compound, space group, system, theory, remark, result, observed
Ge2SnN4, R3m, -, PBEsol, -, ΔHf 0.02 eV atom⁻¹, -
orthorhombic Sb2Se3, Pnma, "sheet, 1 layer", rev-vdW-DF2, -, directionally averaged hole effective mass (harmonic mean) 0.611 m_0, -
(001) S-phase Al2CuMg surface, -, 10.6 Å film, r2SCAN, -, density of states within about 0.2 eV of the Fermi energy 0.421 states/eV per atom, -
HfS2, -, "I_S in a sheet, 1 in 24", PBE, doubtful, E_vac − EF 4.98 eV, -
GePd2Si, #31, -, PET-OMat-S (machine-learned potential), without LO-TO splitting, highest-frequency Γ mode without LO–TO splitting 348 1/cm, -
S2W, -, "neutral Vac_W in a sheet, 36-atom cell, W-rich", r²SCAN+SOC, doubtful: it includes the strain energy of another functional's geometry, ΔEf 6.65 eV, -
In3GaAl2N6, P3m1, "Sc substituting for In (site 3 of 3), 1 in 9", r2SCAN, -, lattice parameter a 3.327 Å; c-axis lattice parameter 16.36 Å; ⟨d⟩ from the doped site to its 4 NNs 2.071 Å; ΔV/V (per-atom volumes) -0.555 %, -
(001) Ga-I surface, -, 13.4 Å film, RPBE, doubtful, density of states within about 0.2 eV of the Fermi energy 0.214 states/eV per atom, -
HgMg3O4, #65, "neutral Hg_Mg (site 1 of 2), 32-atom cell, from the pure elements", PBE, doubtful, ΔEf 5.17 eV, -
O8TiZr3, #121, "Nb_Zr (8-fold site), 1 in 12", PBEsol, doubtful: two programs disagree under PBEsol, largest local spin magnetic moment μ_spin 0.664 Bohr magnetons, -
InLi4Na2Sb, #166, -, MACE-MPA-0 (machine-learned potential), -, lowest q = 0 optical phonon frequency ν_opt (minus sign if imaginary) 62.47 1/cm, -
(110) O4RhTa surface, #109, 7.1 Å film, BLYP, -, calculated lowest direct band-gap energy E_dir 0.431 eV, -
In2Ga4P3Sb3, Pmm2, "Mg substituting for Ga (next to 4 Sb), 1 in 8", PET-MAD-S 1.6 (machine-learned potential), -, substitutional energy 0.16 eV, -
inverse Heusler Mn2RuSi, #216, -, PET-OMat-S (machine-learned potential), -, V/N 12.0 A^3/atom, -
(010) Cd3MgO4 surface, #38, 13.0 Å film, MACE-MPA-0 (machine-learned potential), -, surface energy γ 0.72 J/m^2, -
BF4In, #62, "neutral Vac_F (site 2 of 3), 24-atom cell", r2SCAN, -, M_tot per cell 0.999 Bohr magnetons; largest local spin magnetic moment μ_spin 0.214 Bohr magnetons, -
laitakarite (Bi4Se3), #166, "neutral Vac_Se (6-fold site), under +0.8% of biaxial strain in the (0001) plane, 28-atom cell, Bi-rich", PBE+D3(BJ), -, ΔEf 1.54 eV, -
kesterite Cu2S4SnZn, -, "Mn_Cu (site 2 of 2), under -0.8% of biaxial strain in the (001) plane, 25% Mn", PBEsol, -, M_tot per cell 4.094 Bohr magnetons; largest local spin magnetic moment μ_spin 3.724 Bohr magnetons, -
Sb2SSeTe, R3m, -, r²SCAN+D4, -, calculated lowest direct band-gap energy E_dir 0.630 eV, -
HfTe10Ti, #38, "2D sheet, 2 layers", PBE+D3(BJ), -, E_vac − EF 4.47 eV, -
Al4CoPtRu2, #123, -, BLYP, doubtful: it includes the strain energy of another functional's geometry, ΔHf -0.71 eV atom⁻¹, -
Ga3InSe4, -, "Zn_In in a sheet, 1 in 4", r2SCAN, -, lattice parameter a 3.831 Å; cell parameter along the b axis 6.653 Å; out-of-plane distance between the outermost atoms 5.079 Å; ⟨d⟩ from the doped site to its 4 NNs 2.452 Å; per-atom area change ΔA/A0 0.091 %, -
α′-Ag3In, #221, "neutral O_i, 32-atom cell", vdW-DF, -, density of states within about 0.4 eV of the Fermi energy 0.290 states/eV per atom, -
CoCuInSb, #31, "Hg_In, 1 in 8", r2SCAN, -, density of states within about 0.4 eV of the Fermi energy 0.560 states/eV per atom, -
O2Sn, #186, "2D sheet, 2 layers", rev-vdW-DF2, doubtful, ionization energy 8.52 eV, O2Sn (P42/mnm): ionisation energy = 8.6 eV
MoTe4W, #59, "2D sheet, 2 layers", r²SCAN+rVV10, -, calculated bandgap energy 1.05 eV, -
(11-20) CrSe2Ti surface, #164, 3.6 Å film, PBEsol, -, mean nearest-neighbour (NN) spacing 2.484 Å; height difference between the highest and lowest nuclei in the film 2.442 Å; minimum interatomic distance 2.477 Å, -
Ag6Cd3Li3Sn4, #8, -, PBE, -, V/N 19.9 A^3/atom, -
NbO4Y, #4, "neutral Y_i, 24-atom cell", r2SCAN, -, M_tot per cell 1 Bohr magnetons; largest local spin magnetic moment μ_spin 0.585 Bohr magnetons, -
(110) Al2MnMo3 surface, #99, 8.7 Å film, PBEsol, doubtful, density of states within about 0.2 eV of the Fermi energy 0.719 states/eV per atom, -
Si3Ge3N8, Pm, -, PBE, -, V/N 11.6 A^3/atom, -
(100) AlAs2In2Sb surface, #44, 4.4 Å film, r2SCAN, -, surface energy γ 0.48 J/m^2, -